First-principles data

According to PET-OMat-S+D3(BJ) (machine-learned potential), In2GaTeSe2 (Cm, No. 8) has an enthalpy of formation of -0.4 eV/atom. According to PBEsol+D3, a two-dimensional (2D) nanosheet of BiSbSeTe2 (R-3m, No. 166) (layer number N = 1) (remark: doubtful) has an electron affinity χ of 4.5 eV. At the PBEsol level, Ti2W5 (Fmmm, No. 69) shows a DOS within ~0.4 eV of E_F of 0.830 states/eV per atom. At the PET-MAD-S 1.6 (machine-learned potential) level, AgCu8 (R-3, No. 148) shows a lowest ω_opt(Γ) (< 0 if imaginary) of 87.81 1/cm. According to PBEsol, Fe substituting for Cu (site 4 of 5) in CoCu7 (P2/m) (1 in 28) has a DOS within ~0.4 eV of E_F of 0.544 states/eV per atom, a DOS spin polarization near E_F of -39.89 %, a M_tot per cell of 8.222 Bohr magnetons and a maximum site-projected spin moment of 2.642 Bohr magnetons. At the r2SCAN level, Co substituting for Fe in calcite-type FeBO3 (R-3c) (1 in 8) shows a M_tot per cell of 1 Bohr magnetons and a maximum site-projected spin moment of 3.935 Bohr magnetons. At the GAM level, ordered Ca4Mg1.5Zn1.5 (Amm2, No. 38) (remark: doubtful: it includes the strain energy of another functional's geometry) shows a ΔH_mix relative to Ca4Mg3 (I4/mmm) and Ca4Zn3 (I4/mmm) of -6.516 meV per atom. According to MS-B86bl, a neutral vanadium antisite on the Ga site (site 2 of 2) in V12Ga3Sn (Pmmm, No. 47) (relative to the pure elements, supercell of 32 atoms) (remark: doubtful: it includes the strain energy of another functional's geometry) has a defect formation enthalpy ΔH_f of 0.5 eV. According to r2SCAN, the neutral Sn_Y defect in YPd2Sn (P6_3/mmc, No. 194) (supercell of 32 atoms) has a DOS within ~0.4 eV of E_F of 0.416 states/eV per atom. According to PBEsol, a neutral Cu vacancy in MgCu2In (P63/mmc) (32-atom cell) has a DOS within ~0.4 eV of E_F of 0.316 states/eV per atom. At the OFR2 level, TlCdSb (Pnma) shows a DOS within ~0.4 eV of E_F of 0.118 states/eV per atom. At the HSE06 level, the (001) Ni3Si4 surface (C2/m, No. 12) (d_slab = 13.5 Å) shows a DOS within ~0.2 eV of E_F of 0.232 states/eV per atom. At the r2SCAN level, the neutral V_C defect (next to 4 Ta and 2 Zr) in ZrTa3C4 (I4/mmm, No. 139) (supercell of 32 atoms) shows a DOS within ~0.4 eV of E_F of 0.298 states/eV per atom. According to OFR2, the Hg_Ga defect (site 1 of 3) in InGa3Te3Se (P3m1, No. 156) (1 in every 12 substituted) (remark: doubtful: the moment doesn't fit the electron count, so bands are partly filled on this k-mesh) has a M_tot per cell of 0.557 Bohr magnetons and a maximum site-projected spin moment of 0.026 Bohr magnetons. At the r2SCAN level, the neutral V_Na defect (14-fold site) in Na5CuO2Te (P4/mmm, No. 123) (supercell of 36 atoms) shows a M_tot per cell of 1 Bohr magnetons and a maximum site-projected spin moment of 0.132 Bohr magnetons. At the r2SCAN level, the neutral V_W defect in NbWIr2 (Pmmm, No. 47) (supercell of 32 atoms) shows a mean radial displacement of the defect's first coordination shell (positive outward) of -0.014 Å and a maximum change in position of a host atom of 0.099 Å. According to HISS, the Zn_In defect (site 2 of 3) in PtIn5 (Fmmm, No. 69) (1 in every 20 substituted) has a DOS within ~0.4 eV of E_F of 0.212 states/eV per atom. At the r2SCAN level, the (001) surface of Y2Se3 (Fddd) (18.1 Å film) shows a surface formation energy of 0.5 J/m². According to HSE06, the Zn_Cu defect in 2H-CuAlO2 (P6_3/mmc, No. 194) (1 in every 8 substituted) (remark: doubtful: it includes the strain energy of another functional's geometry) has a substitutional energy of 1.1 eV. According to r²SCAN+rVV10, the Ta_Nb defect in Nb2In (I4/mmm, No. 139) (1 in every 18 substituted) has a DOS within ~0.4 eV of E_F of 0.796 states/eV per atom. According to r²SCAN+rVV10, a two-dimensional (2D) nanosheet of NbSe2IBr (P-1, No. 2) (4L) has an electron affinity χ of 4.2 eV. At the SOGGA level, Fe4CoSb4 (I4/m, No. 87) shows a net spin moment of 0.9 μB per atom. According to BLYP, the neutral V_Hg defect (site 3 of 3) in Hg3Zn2SeTe4 (Imm2, No. 44) (relative to the pure elements, supercell of 30 atoms) (remark: doubtful: it includes the strain energy of another functional's geometry) has a defect formation enthalpy ΔH_f of 0.8 eV. At the r²SCAN+D3(BJ) level, a two-dimensional (2D) nanosheet of Mo2VSe5Te (Cm, No. 8) (2L) shows a mean NN distance of 2.525 Å, a height difference Δz between the highest and lowest atoms of 10.10 Å and an avg. interlayer spacing of 6.559 Å. At the MS-B86bl level, HfRhGe (P-62m, No. 189) shows a DOS within ~0.2 eV of E_F of 0.624 states/eV per atom. According to r²SCAN+rVV10, the (010) surface of SrW2O6 (C2/m) (8.8 Å film) has a theoretical electronic band gap of 1.9 eV. At the MACE-MPA-0 (machine-learned potential) level, the (10-10) Nb4V2C3 surface (P31m, No. 157) (d_slab = 13.7 Å) shows a surface formation energy of 2.8 J/m². According to PET-OMAD-S (machine-learned potential), the (100) TiVW surface (P4/nmm, No. 129) (d_slab = 7.7 Å) has a surface formation energy of 2.6 J/m². According to r2SCAN, the neutral S_Ag defect in Ag2Ti2HfS6 (P-31m, No. 162) (supercell of 33 atoms) has a mean radial displacement of the defect's first coordination shell (positive outward) of 0.122 Å and a maximum change in position of a host atom of 0.567 Å. At the LDA level, the (110) surface of VMo3 (Fm-3m) (6.5 Å film) shows a workfunction of 5.3 eV. According to optB86b-vdW, the neutral Si_Al defect in half-Heusler LiAlSi (relative to the pure elements, supercell of 48 atoms) (remark: doubtful: it includes the strain energy of another functional's geometry) has a defect formation enthalpy ΔH_f of 1.2 eV. At the r²SCAN+SOC level, a neutral Ti-on-Ir antisite in HfTiIr4Zn2 (P4/mmm) (32-atom cell, from the pure elements) (remark: doubtful: it includes the strain energy of another functional's geometry) shows a defect formation enthalpy ΔH_f of 1.6 eV.